Calculated properties

1. Ag2TlAsS4 (I222, No. 23): r²SCAN+SOC (remark: doubtful: it includes the strain energy of another functional's geometry) energy of formation -0.23 eV per atom
2. Hf3SnSe8 (P2/m), sheet, 1 layer: SCAN+rVV10 ionization potential 6.05 eV
3. ScTiCo2 (110) surface (Fm-3m, No. 225), 4.3 Å film: PBEsol work function 3.68 eV
4. Sc3CoAl3Sn2 (10-10) surface (P-62m, No. 189), 18.0 Å film: LDA work function 4.09 eV